Within optPBE-vdW, tetragonal ordered PtIn0.75Al0.25 (space group #139) is found to have a density of states within about 0.2 eV of the Fermi level of 0.398 states/eV per atom.

Within BLYP, tetragonal Mn5Pt4Au (space group #123) (in the ferromagnetic phase) is found to have a magnetic moment of 2.15 μB/atom.

Ta3Ni4 (space group I4/mmm) (-2% uniaxial strain along [100]) was studied in MACE-MPA-0 (machine-learned potential), where its volume equals 13.9 Å³/atom.

trigonal Ti4Si2CN (space group #164) was studied in HSE, where its bulk modulus equals 194 GPa.

hexagonal Ni2AgCu2In (space group #187) was studied in optB88-vdW (remark: doubtful: it includes the strain energy of another functional's geometry), where its formation energy equals 0.21 eV/atom.

cubic lead(II) oxide (PbO) (space group #225) was studied in GGA-PBEsol, where its longitudinal speed of sound in a polycrystal equals 3.719 km/s, its transverse speed of sound in a polycrystal equals 1.904 km/s and its elastic Debye temperature equals 245.2 K.

Within r²SCAN, orthorhombic Ga4AlP2As3 (space group #44) (ε_biax = +2.4% in the (010) plane) (remark: doubtful) is found to have an electron effective mass of 0.09 m_e.

orthorhombic Cs3CuGe4 (space group #59) was studied in r²SCAN, where its formation energy equals -0.26 eV/atom.